At the r2SCAN+rVV10 level, a free-standing (111) film of 5 cation layers cut from non-polar orthorhombic (Pbcn) HfO2 (indexed on a 4.9 × 5.7 × 5.2 Å cell, with 4 H2O taken up on each face per 48 Å² cell) (remark: not checked against measurements; some molecules are loosely bound and turn easily; sensitive to the arrangement of H) shows a cation layer 1 effective coordination number (layers numbered from the higher-vacuum-level side) of 5.8, a cation layer 2 effective coordination number (layers numbered from the higher-vacuum-level side) of 5.9, a cation layer 3 effective coordination number (layers numbered from the higher-vacuum-level side) of 5.9, a cation layer 4 effective coordination number (layers numbered from the higher-vacuum-level side) of 5.9 and a cation layer 5 effective coordination number (layers numbered from the higher-vacuum-level side) of 5.8.

According to r2SCAN+rVV10, an isolated slab with 8 metal-atom layers built from bulk ferroelectric Pca21 Hf<sub>0.5</sub>Zr<sub>0.5</sub>O<sub>2</sub> in the (011) orientation (polar axis c, Hf and Zr in alternate planes, at +1.5% biaxial strain, bare, faces named by its polarization as cut) (remark: not checked against measurements; the film left that phase as it relaxed, and what it became depends on the search) has an effective coordination number in cation layer 1, counted from the positively polarized surface of 5.5, an effective coordination number in cation layer 2, counted from the positively polarized surface of 6.4, an effective coordination number in cation layer 3, counted from the positively polarized surface of 6.1, an effective coordination number in cation layer 4, counted from the positively polarized surface of 6.2, an effective coordination number in cation layer 5, counted from the positively polarized surface of 6.2 and an effective coordination number in cation layer 6, counted from the positively polarized surface of 6.1.

According to r2SCAN+rVV10, a free-standing (111) slab of nonpolar orthorhombic (Pbcn) ZrO<sub>2</sub> with 5 cation layers (indexed with a = 5.0 Å, b = 5.6 Å, c = 5.2 Å, no adsorbates) (remark: not checked against measurements; the Pbcn crystal isn't quite a minimum; it may have no barrier to the lower form; only metastable) has an effective coordination number (ECoN) of cation layer 1, counted from the surface (average of the two surfaces) of 4.9, an effective coordination number (ECoN) of cation layer 2, counted from the surface (average of the two surfaces) of 5.8 and an effective coordination number (ECoN) of cation layer 3, counted from the surface (average of the two surfaces) of 5.8.